Computed values

N diffusion toward the bulk at the Rh(111) surface (θ_N = 1.8 atoms/nm², lowest surface minimum → lowest subsurface minimum ≤ 2.15 Å deep) was studied in RPBE + harmonic transition-state theory on rescaled rev-vdW-DF2 geometries and vibrations, where its log₁₀ rate constant (s⁻¹) at 200 °C equals -2.4, its log₁₀ rate constant (s⁻¹) at 300 °C equals 0.3 and its log₁₀ rate constant (s⁻¹) at 400 °C equals 2.2.
subsurface H migration toward the (0001) surface of Ru (the most weakly bound atom of an adsorbed layer of 15.7 H atoms/nm² (9 per cell), with the others left on the surface, from its most stable site up to 2.15 Å deep to that on the surface, no tunneling) was studied in BEEF-vdW + harmonic transition-state theory on rescaled rev-vdW-DF2 geometries and vibrations (remark: not checked against measurements), where its log₁₀ rate constant (s⁻¹) at 200 °C equals 11.9, its log₁₀ rate constant (s⁻¹) at 300 °C equals 12.1 and its log₁₀ rate constant (s⁻¹) at 400 °C equals 12.2.
inward diffusion of N at the Mo(111) surface (1.9 N atoms/nm², from its most stable site on the surface to that up to 2.15 Å deep) was studied in BEEF-vdW + harmonic transition-state theory on rescaled rev-vdW-DF2 geometries and vibrations, where its log₁₀ rate constant (s⁻¹) at 200 °C equals -19.8, its log₁₀ rate constant (s⁻¹) at 300 °C equals -14.1 and its log₁₀ rate constant (s⁻¹) at 400 °C equals -10.1.
The reaction Si-O + HCl → Si-Cl + H-O of one molecule with one Si-O bond in amorphous silicon oxycarbide with 9% C and no H (modelled as Si42C10O64) (at one 1.65 Å bond picked for a low transition state, with the attacked Si bonded to 3 O and 1 C, and the leaving O to 2 Si at an angle of 92° to the bond) was studied in transition-state theory on r2SCAN+rVV10 (remark: not checked against measurements; the glass is a bond-switching model; may be several orders of magnitude too high; the highest of 2 saddles; no tunnelling or back reaction), where its log₁₀ k (k in s⁻¹, from the reactant complex, 25 °C) equals 2.2 and its log10 of the number of reactions per bond per second at 25 °C when equilibrated with the gas at 1 bar equals 2.2.
inward diffusion of O at the Ru/Si-terminated CsCl-type RuSi(110) surface (1.4 O/nm², most stable site at depth ≤ 2.15 Å → most stable site at 2.15–4.3 Å depth) was studied in BEEF-vdW + harmonic transition-state theory on rescaled rev-vdW-DF2 geometries and vibrations (remark: not checked against measurements), where its log₁₀ rate constant (s⁻¹) at 200 °C equals 4.9, its log₁₀ rate constant (s⁻¹) at 300 °C equals 6.3 and its log₁₀ rate constant (s⁻¹) at 400 °C equals 7.3.